Simulation summary

Ra2US4 [Pbam] by r²SCAN+rVV10 -> U 6d electron count per atom (filled states) 2.3, U 5f electron count per atom (filled states) 2.9, centroid of the occupied U 5f PDOS (E_VBM = 0) -0.90 eV, S 3p electron count per atom (filled states) 5.0, centroid of the occupied S 3p PDOS (E_VBM = 0) -2.66 eV
MnPdPtO6 [P-31c] by DFT-r2SCAN -> Mn 3d electron count per atom (filled states) 4.9, centroid of the occupied Mn 3d PDOS (E_VBM = 0) -3.72 eV, Pd 4d electron count per atom (filled states) 7.9, centroid of the occupied Pd 4d PDOS (E_VBM = 0) -4.35 eV, Pt 5d electron count per atom (filled states) 7.5, centroid of the occupied Pt 5d PDOS (E_VBM = 0) -4.25 eV
Sc2ZrNi3 [Cmmm] by DFT-r2SCAN -> Sc 3d electron count per atom (filled states) 1.9, mean energy of the filled scandium 3d states measured from the Fermi level -2.22 eV, Zr 4d electron count per atom (filled states) 3.2, mean energy of the filled zirconium 4d states measured from the Fermi level -2.68 eV, Ni 3d electron count per atom (filled states) 8.9, mean energy of the filled nickel 3d states measured from the Fermi level -2.19 eV
Rb3AuHCl [P21/m] by r²SCAN+rVV10 -> Cl 3p electron count per atom (filled states) 5.8, centroid of the occupied Cl 3p PDOS (E_VBM = 0) -2.68 eV
La2ScRh4P3 [P-4m2] by DFT-r2SCAN -> Rh 4d electron count per atom (filled states) 8.3, mean energy of the filled rhodium 4d states measured from the Fermi level -3.10 eV, P 3p electron count per atom (filled states) 3.6, mean energy of the filled phosphorus 3p states measured from the Fermi level -4.41 eV
Ba3Zn2NpO9 [P-3m1] by DFT-r2SCAN -> Np 5f electron count per atom (filled states) 3.5, mean energy of the filled neptunium 5f states measured from the Fermi level -3.04 eV, O 2p electron count per atom (filled states) 5.0, mean energy of the filled oxygen 2p states measured from the Fermi level -2.62 eV
Ba2Mo3O10 [C2/m] by r²SCAN+U -> Ba 5p electron count per atom (filled states) 5.9, centroid of the occupied Ba 5p PDOS (E_VBM = 0) -11.88 eV, Mo 4d electron count per atom (filled states) 3.4, centroid of the occupied Mo 4d PDOS (E_VBM = 0) -5.11 eV, O 2p electron count per atom (filled states) 4.9, centroid of the occupied O 2p PDOS (E_VBM = 0) -3.79 eV
TiRuSb [Pnma] by DFT-r2SCAN -> Ti 3d electron count per atom (filled states) 2.9, mean energy of the filled titanium 3d states measured from the Fermi level -2.07 eV, Ru 4d electron count per atom (filled states) 7.6, mean energy of the filled ruthenium 4d states measured from the Fermi level -2.69 eV, Sb 5s electron count per atom (filled states) 1.5, mean energy of the filled antimony 5s states measured from the Fermi level -10.81 eV
CuAu2F6 [C2/c] by DFT-r2SCAN -> Cu 3d electron count per atom (filled states) 9.1, centroid of the occupied Cu 3d PDOS (E_VBM = 0) -2.16 eV, Au 5d electron count per atom (filled states) 9.0, centroid of the occupied Au 5d PDOS (E_VBM = 0) -2.75 eV, F 2p electron count per atom (filled states) 5.6, centroid of the occupied F 2p PDOS (E_VBM = 0) -3.77 eV
K2Tl12O7 [P-3] by r²SCAN+rVV10 -> O 2p electron count per atom (filled states) 4.9, centroid of the occupied O 2p PDOS (E_VBM = 0) -2.37 eV
K2Cd2TeO6 [C2/m] by DFT-r2SCAN -> K 3p electron count per atom (filled states) 6.0, centroid of the occupied K 3p PDOS (E_VBM = 0) -12.30 eV, Cd 4d electron count per atom (filled states) 9.9, centroid of the occupied Cd 4d PDOS (E_VBM = 0) -6.50 eV, Te 5s electron count per atom (filled states) 0.7, centroid of the occupied Te 5s PDOS (E_VBM = 0) -9.09 eV
YSc5Ni4 [P4/mmm] by DFT-r2SCAN -> Y 4d electron count per atom (filled states) 2.3, mean energy of the filled yttrium 4d states measured from the Fermi level -1.01 eV, Sc 3d electron count per atom (filled states) 1.9, mean energy of the filled scandium 3d states measured from the Fermi level -2.00 eV, Ni 3d electron count per atom (filled states) 8.9, mean energy of the filled nickel 3d states measured from the Fermi level -2.15 eV